Crystal & Symmetry & System & Functional & Remark & Result \\
\hline
amorphous indium gallium oxide with an atomic In:Ga ratio of 2:1 & - & 13 O atoms (those within 4 Å of the defect) at an O vacancy (charge +2; the missing O was bonded to 4 In; nearest metals In at 2.2 Å, In at 2.3 Å, In at 2.3 Å, In at 2.5 Å and In at 3.6 Å) & r2SCAN meta-GGA & not checked against measurements; a learned potential made the glass; without the cell's charged background, about 0.2 eV higher per unit of positive charge & initial-state ⟨E$_B$(defect) − E$_B$(no defect)⟩ for the O 1s level of the same atoms 0.31 eV \\
one Cl atom on free-standing monolayer H-phase WS$_2$ with the closest cross-face pair of S vacancies & - & - & rev-vdW-DF2 on r²SCAN+rVV10 geometries & r2SCAN+rVV10 missed the one such barrier measured; bonds of the sheet break open; partly strain, at r2SCAN+rVV10's lattice constant & energy at the translocation transition state referenced to the gas-phase atom 0.68 eV; E$_{TS}$ for penetration relative to ½ Cl$_2$ 2.10 eV; energy relative to an adatom on the pristine sheet, at the transition state for passing through 1.65 eV \\
rock-salt MgO with 2 Zr for Mg and 2 Mg vacancies in 16 formula units & - & lowest arrangement found, stress-free, space group C2/m & r²SCAN+rVV10 & not checked against measurements & Zr-site ECoN 5.5; largest zirconium shift from the ideal position 0.24 Å; largest oxygen shift from the ideal position 0.22 Å \\
In-Ga-Zn oxide (amorphous, 2:3:1 metal atomic ratio) & - & Ga atom (bonded to 4 O; to 5 O without the defect; 2.51 Å from the defect) at an O vacancy (charge 0; the missing O was bonded to 3 In and 1 Ga; nearest metals In at 1.7 Å, In at 2.3 Å, Ga at 2.5 Å, Ga at 2.8 Å and In at 2.8 Å) & LAK on r²SCAN geometries & such values missed their lab check; a learned potential made the glass & ⁷¹Ga quadrupole coupling constant (C_Q) 10.5 MHz \\
gaseous SiH(NMe2)2 & - & name: bis(dimethylamido)hydridosilicon & binary-encounter-Bethe (BEB) theory on G0W0 levels//ωB97X-D3(BJ) & this method missed its lab check & peak value of the total electron ionisation cross-section Q$_{ion}$ 21.3 Å² \\
a-Y$_2$O$_3$ & - & reaction Y-O + HCl → Y-Cl + H-O of one molecule with one Y-O bond, a 2.27-Å bond chosen so that the product is low in energy, with 7 O on the attacked Y and 4 Y on the leaving O at 93°, 123° and 133° to the bond & PBE0-D3(BJ) on r²SCAN+rVV10 geometries & a learned potential made the glass; the molecule falls apart with no barrier; the attacked bond doesn't fully break & computed zone-center band gap of the reacted supercell 5.78 eV \\
Cu(hfac)(vtms) adsorbed on Al-terminated θ-CuAl2(001) precovered with 1.6 CH3CH(CH2)CH3 per nm² & - & 1.83 nm² cell, hfac: hexafluoroacetylacetonate, vtms: vinyltrimethylsilane, SiC5H12 & r²SCAN+rVV10//rev-vdW-DF2 & the same calculation in rev-vdW-DF2 missed its lab check on clean surfaces; the layer has a lower arrangement that the search missed & binding energy to the surface (negative if bound) -3.75 eV \\
α-Al$_2$O$_3$ & - & point defect Sc$_{Al}$, charge +1, spin 1/2, about C1 symmetry, nucleus: Al with 5 O at 1.78 to 1.97 Å, 2.4 Å from the atom with the most spin & r²SCAN on HSE06 geometries & the isotropic part lacks core polarization & ²⁷Al isotropic hyperfine coupling constant -9.84 MHz; b(²⁷Al) = (A$_∥$ − A$_{iso}$)/2 0.59 MHz \\
a-ZnSnO$_3$ & - & reaction Sn-O + NH3 → Sn-NH2 + H-O of one molecule with one Sn-O bond, one representative 2.06 Å Sn–O bond, attacked Sn bonded to 6 O, leaving O bonded to 2 Zn and 2 Sn at 91°, 98° and 104° to the bond, before the molecule arrives & r²SCAN+rVV10 & a learned potential made the glass & partial charge of the attacked tin from Bader analysis 2.54 e; Bader charge q(O) of the leaving atom -1.29 e \\
outward O diffusion at Ru(10$\bar{1}$1) & - & 4.5 oxygen adatoms per square nanometer (3 per cell), all left on the surface but the most weakly bound, which reaches its best buried site no deeper than 2.15 Å from its best site 2.15 to 4.3 Å down & rev-vdW-DF2 + harmonic transition-state theory & not checked against measurements & log₁₀(k/s⁻¹) at 200 °C -2.3; log₁₀(k/s⁻¹) at 300 °C 0.4; log₁₀(k/s⁻¹) at 400 °C 2.3 \\
•Ge≡Ge3 defect near the GeO$_2$/Ge(111) interface & - & 0.9 Å into the Ge from interface 2, total charge 0, reaction: Ge• + H2 → Ge-H + H & HSE06 hybrid DFT & one path at one site in one model; not checked against measurements & reaction energy from isolated reactants to isolated products 1.44 eV \\
gas-phase reaction CoCp2 + C6H5OH → Co(OC6H5)Cp + CpH & - & second reactant: a molecular model of a phenolic hydroxyl; surface modeled: an oxidised carbon mask, or a resist & transition-state theory with Eckart tunneling on ωB97M-V//ωB97X-D3(BJ) & not checked against measurements; needs a change of spin, so may be far slower; another path, which needs no crossing of spins, may set the rate & log10 of the high-pressure-limit rate constant (cm³ molecule⁻¹ s⁻¹) at 100 °C on the quartet surface -22.3; log10 of the high-pressure-limit rate constant (cm³ molecule⁻¹ s⁻¹) at 200 °C on the quartet surface -20.7; log10 of the high-pressure-limit rate constant (cm³ molecule⁻¹ s⁻¹) at 300 °C on the quartet surface -19.5; log10 of the high-pressure-limit rate constant (cm³ molecule⁻¹ s⁻¹) at 400 °C on the quartet surface -18.8 \\
O vacancy with 2 N in place of 2 O beside it near the interface of amorphous HfO$_2$ on amorphous In$_2$O$_3$ & - & 5.4 Å from interface 1 on the amorphous HfO$_2$ side & HSE06 hybrid DFT & one site in one model; involves a charge at which two N have bonded as N2 or its anion; the defect moves or rebonds away from this site; this method missed its lab check & a$_{iso}$ (14N, atom with the most spin, q = +5) 5.6 MHz \\
GaN (space group P63mc) doped with 1.2×10²¹ cm⁻³ Y (2.78% of the Ga sublattice) & - & periodic dopants in charge state q = 0, undoped lattice parameters from r2SCAN, w/o SOC & LAK on r²SCAN geometries & not checked against measurements & dopant-induced VB edge shift (host-core reference) -0.044 eV; spectral weight retained by the valence band edge 98 %; VBM weight on Y 1.1 %; CBM shift upon doping, with host-core alignment 0.045 eV; spectral weight retained by the conduction band edge 96 %; yttrium character of the conduction band edge 1.1 % \\
surface reaction H$_2$O(ads) + I(ads) → HI(ads) + OH(ads) on Co/Si-terminated CoSi$_2$(110) & - & - & rev-vdW-DF2 & not checked against measurements & reaction energy relative to isolated adsorbed species, without coadsorbate interactions 0.46 eV \\
the gas-phase protolysis MoH2Cp2 + CH3CH2OH → MoH(CH3CH2O)Cp2 + H2 & - & - & ωB97M-V//ωB97X-D3(BJ) & this method missed its lab check on transition metals' reaction enthalpies & heat of reaction ΔH at 298 K 27.1 kJ mol⁻¹; Gibbs free energy of reaction at 100 °C and 1 bar 47.9 kJ mol⁻¹; Gibbs free energy of reaction at 200 °C and 1 bar 53.7 kJ mol⁻¹; Gibbs free energy of reaction at 300 °C and 1 bar 59.4 kJ mol⁻¹; Gibbs free energy of reaction at 400 °C and 1 bar 64.9 kJ mol⁻¹ \\
dissociation of adsorbed SiH$_3$Cl into SiH$_2$Cl* and H* on Si-terminated WSi$_2$(112) (tetragonal phase) bearing 4.0 N(CH$_3$)$_2$ per nm² & - & slab area 1.24 × 10⁻¹⁴ cm² per cell & optB88-vdW//rev-vdW-DF2 & the same calculation in rev-vdW-DF2 missed its lab check on clean surfaces' barriers & E$_a$ from the adsorbed reactant 0.80 eV; E$_a$ of the reverse step, with the products adsorbed apart as the reference 1.42 eV; apparent activation barrier, referenced to the gas-phase reactant 0.38 eV \\
monoclinic HfO2 & P21/c & S on O's site next to interstitial Cu, charge -1, on the O site with 3 Hf at 2.04 to 2.14 Å, atom: Cu with 3 O at 1.97 to 2.42 Å, 1 S at 2.49 Å and 5 Hf at 2.63 to 2.84 Å, part of the defect & r2SCAN meta-GGA & - & ground-state Bader charge of Cu -0.09 e \\
amorphous GeSe2 & - & reaction Ge-Se + HCl → Ge-Cl + H-Se of one molecule with one Ge-Se bond, at one 2.44 Å bond picked for a low transition state, with the attacked Ge bonded to 2 Se, and the leaving Se to 2 Ge at an angle of 94° to the bond & PBE0-D3(BJ) on r²SCAN+rVV10 geometries & the same calculation in r2SCAN+rVV10 missed its lab check on reaction energies; a learned potential made the glass; the attacked bond doesn't fully break & reaction energy relative to the gas-phase molecule and the pristine glass (negative = exothermic) -0.09 eV \\
gaseous Si(SiH3)Cl2 & - & name: dichloro(silyl)silicon & binary-encounter-Bethe (BEB) theory on G0W0 levels//ωB97X-D3(BJ) & not checked against measurements & total ionization cross section at an incident electron energy of 70 eV 14.8 Å²; total ionization cross section at an incident electron energy of 100 eV 13.8 Å²; total ionization cross section at an incident electron energy of 200 eV 10.3 Å²; total ionization cross section at an incident electron energy of 500 eV 5.74 Å²; total ionization cross section at an incident electron energy of 1000 eV 3.40 Å² \\
alpha-quartz SiO2 & P3221 & Ga on Si's site next to interstitial Cu, charge -1, spin 1/2, about C1 symmetry, nucleus: Cu with 2 O at 1.96 to 2.29 Å and 1 Si at 2.34 Å, part of the defect and with the most spin & DD-PBE0 on HSE06 geometries & not checked against measurements; this charge is never the stable one & ⁶³Cu quadrupole coupling constant C$_Q$ 49.0 MHz \\
β-Si$_3$N$_4$(0001) with 6.0 OH and 6.0 NH per nm², after adsorbing 0.7 HCl per nm² & - & periodic surface cell, 1.50 nm² in area & HSE06//r²SCAN+rVV10 & the starting surface has a lower form & vacuum level shift relative to the unmodified surface, referenced to the electrostatic potential deep in the slab 0.44 eV \\
SiH$_4$(ads) → SiH$_3$(ads) + H(ads) on NiSi$_2$(111) (Si termination, Ni precoverage 15.6 nm⁻²) & - & slab area 1.15 × 10⁻¹⁴ cm² per cell & r²SCAN+rVV10//rev-vdW-DF2 & not checked against measurements & reaction energy relative to isolated adsorbed species, without coadsorbate interactions -0.23 eV \\
Si & Fd$\bar{3}$m & Se substituting for Si at an undissociated screw dislocation, Burgers vector 1/2⟨110⟩, line along ⟨110⟩, core structure: glide set, reconstructed with a double period, one defect per 15.4 Å of line & HSE06 on r²SCAN geometries & not checked against measurements & lowest-formation-energy charge state in the dislocation core, E$_F$ at midgap 1 e; equilibrium charge state q in the bulk for E$_F$ = E$_{VBM}$ + E$_g$/2 1 e; +1/0 charge-state transition energy at the dislocation core, referenced to the bulk valence band edge 0.61 eV; charge transition level ε(+2/+1) in the bulk, relative to the VBM 0.56 eV; charge transition level ε(+1/0) in the bulk, relative to the VBM 0.92 eV \\
O at the Σ5 (001) twist grain boundary in fcc Al & - & 1.25 solute atoms per nm² & RPBE & the same calculation in r2SCAN missed its lab check & E$_{seg}$ at the most stable site (reference: most stable site in bulk Al, negative = bound) -0.15 eV \\
tetragonal BaTiO3 & P4mm & interstitial Al & DD-RSH-CAM & the perfect host is probably unstable at 0 K; a lower state may be missing; this method missed its lab check & (+2/+3) triple donor level below the conduction band 0.26 eV \\
ordered Hf$_{0.5}$Zr$_{0.5}$O$_2$ & Pc & Al$_{Zr}$-Ti$_{Hf}$ complex, ordered phase of the alloy, minimum-energy defect configuration at each q & HSE06 hybrid DFT & not checked against measurements & relaxation volume for q = -1, E$_F$ at the VBM -4.4 Å³; relaxation volume at charge -1, Fermi level at the bottom of the conduction band -6.1 Å³; strain derivative of the defect formation energy, dE_f/dε, for biaxial tension in the (001) plane, q = -1, E$_F$ at the VBM 85 meV/%; formation energy strain slope, uniaxial tension ∥ [100], q = -1, E$_F$ − E$_{VBM}$ = 0 -34 meV/% \\
interstitial H near the HfO$_2$/GaN(0001) interface & - & 5.1 Å from interface 2 toward the GaN bulk, N-polar GaN(000$\bar{1}$) in contact with HfO$_2$, +1 charge state bonded to 1 N, -1 charge state bonded to 3 Ga & r2SCAN meta-GGA & one site in one model; a metastable level in HSE06; the same calculation in HSE06 missed its lab check & thermodynamic charge-state transition energy (0/-1) from the valence band top of GaN 1.29 eV \\
In-Ga-Zn oxide (amorphous, 1:1:2 metal atomic ratio) & - & O atom (bonded to 1 In, 1 Ga and 2 Zn; 2.81 Å from the defect) at an O vacancy (charge 0; the missing O was bonded to 2 In, 1 Ga and 1 Zn; nearest metals Ga at 1.6 Å, In at 1.9 Å, Zn at 2.3 Å, In at 2.7 Å and Ga at 3.0 Å) & LAK on r²SCAN geometries & such values missed their lab check; a learned potential made the glass; includes a lasting rearrangement of the glass & ¹⁷O quadrupolar coupling constant C_Q 2.06 MHz \\
AlV$_2$C & P6$_3$/mmc & point defect W$_{i}$ & optB86b-vdW on r²SCAN geometries & not checked against measurements; it pushes an atom of Al off its site & solution energy of W relative to bulk W 4.54 eV \\
H/TiSi(210) (Si–Ti-terminated surface) & - & axes b < c < a, the most weakly bound atom of an adsorbed layer of 10.3 H atoms/nm² (10 per cell), with the others left on the surface, most stable site & rev-vdW-DF2 & - & largest H-induced displacement of a host atom (all H atoms in the cell combined) 0.26 Å; total host strain energy E$_{strain}$ from all H atoms in the cell 0.73 eV \\
hexagonal BN & - & Al$_{B}$-N$_{B}$ complex, at the measured lattice, charge +1, spin 1/2, about C1 symmetry, nucleus: N with 1 N at 1.38 Å and 2 B at 1.46 to 1.48 Å, 1.38 Å from the atom with the most spin & DD-PBE0 on HSE06 geometries & - & ¹⁴N Fermi contact hyperfine constant 2.19 MHz; axial part b of the ¹⁴N hyperfine interaction (A∥ = a$_{iso}$ + 2b) 6.03 MHz; ¹⁴N NQCC 5.24 MHz; local spin population from Voronoi analysis 0.096 electrons \\